A (001) slab of Ag4SnSe5 (I4/m) (8.2 Å film) was studied in BEEF-vdW (remark: doubtful: it includes the strain energy of another functional's geometry), where its surface energy per unit area equals 0.3 J/m2.
The (010) surface of HgZn3SSe3 (Cm) (10.0 Å film) was studied in HSE06, where its surface energy per unit area equals 0.3 J/m2.
A (11-20) slab of MgSc2O (R3m) (8.0 Å film) was studied in PBEsol, where its surface energy per unit area equals 1.2 J/m2.
Within PET-OMat-S (machine-learned potential), a (010) slab of BaIn (Cmcm) (6.2 Å film) is found to have a surface energy per unit area of 0.2 J/m2.
A (11-20) slab of ordered In0.5Al0.5As0.5Sb0.5 (R3m) (10.8 Å film) was studied in HSE06, where its surface energy per unit area equals 0.5 J/m2.
Within mBEEF, a (100) slab of La2Ni2Ga (P4/mbm) (3.6 Å film) (remark: doubtful: it includes the strain energy of another functional's geometry) is found to have a surface energy per unit area of 0.9 J/m2.
The (100) surface of MoRh4Pt4 (I4/mmm) (8.2 Å film) was studied in PBEsol, where its surface energy per unit area equals 2.7 J/m2.
Within GAM, the (010) surface of Ca7Pd2Au2 (Imm2) (7.6 Å film) (remark: doubtful: it includes the strain energy of another functional's geometry) is found to have a surface energy per unit area of 0.8 J/m2.
Within r2SCAN+rVV10, a (010) slab of PtPdSi2 (P2_1/m) (3.6 Å film) (remark: doubtful: it includes the strain energy of another functional's geometry) is found to have a surface energy per unit area of 1.5 J/m2.
The (11-20) surface of CdZn3Se2Te2 (P3m1) (6.3 Å film) was studied in PBEsol, where its surface energy per unit area equals 0.2 J/m2.
Within TM, a (100) slab of CaNiSiGe2 (I4mm) (8.4 Å film) (remark: doubtful: it includes the strain energy of another functional's geometry) is found to have a surface energy per unit area of 1.1 J/m2.
A (001) slab of KGaH2 (Cmcm) (18.0 Å film) was studied in r2SCAN-L (remark: doubtful: it includes the strain energy of another functional's geometry), where its surface energy per unit area equals 0.6 J/m2.
Within LDA, the (110) surface of CdPo (F-43m) (11.8 Å film) (remark: doubtful: it includes the strain energy of another functional's geometry) is found to have a surface energy per unit area of 0.3 J/m2.
A (100) slab of V4Pd (Fmmm) (7.7 Å film) was studied in MEAM (force field), where its surface energy per unit area equals 2.5 J/m2.
Within r2SCAN, a (101) slab of anatase (titanium dioxide) (3.5 Å film) is found to have a surface energy per unit area of 0.6 J/m2. Measurements on TiO2 (anatase, I41/amd) find a mean surface energy of 0.7 J/m².
Within TM, a (11-20) slab of Hf3RhS6 (R-3) (12.1 Å film) (remark: doubtful: it includes the strain energy of another functional's geometry) is found to have a surface energy per unit area of 0.9 J/m2.
A (101) slab of Ti5GaSb2 (I4/mcm) (4.6 Å film) was studied in PET-OMat-S (machine-learned potential), where its surface energy per unit area equals 1.3 J/m2.
Within PET-OMat-S (machine-learned potential), a (10-10) slab of Au2Cu3In (P-62m) (17.0 Å film) (remark: doubtful: the cells may differ in a second way, such as a distortion that only some of them made, so their differences needn't come from the stated change) is found to have a surface energy per unit area of 0.8 J/m2.
Within MEAM (force field), the (001) surface of CoCu8 (I4/mmm) (3.6 Å film) is found to have a surface energy per unit area of 1.4 J/m2.
A (001) slab of V2Mo5 (C2/m) (13.6 Å film) was studied in r2SCAN, where its surface energy per unit area equals 3.4 J/m2.
Within r2SCAN, a (001) slab of Sr2Pt2Al3 (C2/m) (6.5 Å film) is found to have a surface energy per unit area of 1.2 J/m2.
Within HISS, a (010) slab of In2TeMoO8 (Cmmm) (10.4 Å film) (remark: doubtful: it includes the strain energy of another functional's geometry) is found to have a surface energy per unit area of 0.7 J/m2.
A (001) slab of Pb5Sn2S7 (P-1) (9.2 Å film) was studied in PET-OMat-S (machine-learned potential), where its surface energy per unit area equals 0.2 J/m2.
The (101) surface of Ti4TaRu5 (P4/mmm) (12.0 Å film) was studied in r2SCAN, where its surface energy per unit area equals 3.0 J/m2.
The (11-20) surface of Hf3NbN4 (R-3m) (7.9 Å film) was studied in HSE06 (remark: doubtful: it includes the strain energy of another functional's geometry), where its surface energy per unit area equals 2.8 J/m2.
A (11-20) slab of BiGaO3 (R-3) (7.8 Å film) was studied in r2SCAN, where its surface energy per unit area equals 0.7 J/m2.
Within PET-OMat-S (machine-learned potential), a (010) slab of SrN6 (Fddd) (11.5 Å film) is found to have a surface energy per unit area of 0.3 J/m2.
A (110) slab of alpha-manganese dioxide (6.9 Å film) was studied in PBEsol (remark: not the ground state), where its surface energy per unit area equals 0.8 J/m2.
A (001) slab of YSeO3F (P2_1/c) (7.0 Å film) was studied in HSE06, where its surface energy per unit area equals 0.4 J/m2.
A (010) slab of In2AlNP2 (Imm2) (9.8 Å film) was studied in LDA (remark: doubtful: it includes the strain energy of another functional's geometry), where its surface energy per unit area equals 0.9 J/m2.
Within r2SCAN+rVV10, a (0001) slab of Bi3Se3O (P6_3/m) (6.0 Å film) is found to have a surface energy per unit area of 0.3 J/m2.
Within PBEsol+D3(BJ), a (110) slab of antifluorite lithium oxide (4.9 Å film) (remark: doubtful: it includes the strain energy of another functional's geometry) is found to have a surface energy per unit area of 1.6 J/m2.